First-principles data

Formula & Space group & System & Functional & IP [eV] \\
\hline
orthorhombic Bi2CoO7S & Pbcm & (010)-oriented surface, BiO-terminated, with 2 O beneath, from the bulk band edges & HSE06 & 5.80 \\
γ-Mg2O4Si & - & (110)-oriented surface, terminated by a half layer of MgO2, with MgSiO2 beneath, from the bulk band edges & HSE06 & 7.12 \\
tetragonal Ag2O4SiZn & I-4 & (110)-oriented surface, terminated by a half layer of AgZn, with O beneath, from the bulk band edges & HSE06 & 6.64 \\
orthorhombic CdSe4Zn3 & Amm2 & (001)-oriented surface, terminated by a half layer of CdZn, with Se beneath, from the bulk band edges & r2SCAN+rVV10 & 5.40 \\
rhombohedral Sb3ScTe6 & R-3m & (0001)-oriented surface, Te-terminated, with 3 Te beneath, from the bulk band edges & r2SCAN+rVV10 & 5.19 \\
monoclinic GeK4P4S12 & C2/c & (11-1)-oriented surface, S-terminated, with a half layer of K, S, S and K beneath, from the bulk band edges & HSE06 & 5.87 \\
orthorhombic La2O5Sn & Pnma & (100)-oriented surface, terminated by 2 O, with LaSnO beneath, from the bulk band edges & HSE06 & 5.91 \\
monoclinic P2S7 & P2_1/c & (010)-oriented surface, S-terminated, with S, S, S and S beneath, from the bulk band edges & r2SCAN+rVV10 & 6.40 \\